Calculated properties

Crystal	Space group	System	Method	Remark	Result
monoclinic CrAl₅	C2/c	point defect Ga_Al (next to 9 Al and 3 Cr), 1/30 substitution	PBEsol	-	lattice constant a 8.380 Å; lattice constant b 4.837 Å; lattice constant c 9.004 Å; mean distance from the doped site to its 12 nearest neighbours 2.746 Å; change in volume per atom 0.042 %
NiAs-type titanium monosulfide	-	point defect Cr_Ti, 1/18 substitution	r2SCAN	doubtful: the cells may be in different spin or electronic states, so their differences needn't come from the stated change	lattice constant a 3.320 Å; lattice constant c 6.345 Å; mean distance from the doped site to its 6 nearest neighbours 2.506 Å; change in volume per atom 2.111 %
orthorhombic LaGe₅	Immm	point defect V_Ge× (10-fold site), supercell of 24 atoms	HSE06	-	density of states within about 0.4 eV of the Fermi level 0.310 states/eV per atom
Pb2GeBr6	P-31m	neutral Pb-on-Br antisite, 27-atom cell	HSE06	-	calculated widest gap near the Fermi level 1.167 eV; calculated gap between filled and empty levels 0.000 eV